Formula & Symmetry & Theory & Remark & Calculated direct band gap [eV] \\
\hline
ReTmBa2O6 & Fm-3m, no. 225 & HSE06 & 4f levels left out & 1.32 \\
MnCd4Se5 & I-4, no. 82 & HSE06 & - & 1.82 \\